DFT results

orthorhombic Sc₃GaInN₅ (Imm2, no. 44)
functional: HSE06
remark: doubtful: the cell and its end members may not have kept one structure
energy of mixing from Sc4InN5 and Ga4InN5 in the Immm structure: 26.01 meV/atom

orthorhombic Sc₂Ga₂InN₅ (Immm, no. 71)
functional: SevenNet-0 (machine-learned potential)
remark: doubtful: the cell and its end members may not have kept one structure
energy of mixing from Sc4InN5 and Ga4InN5 in the Immm structure: 26.62 meV/atom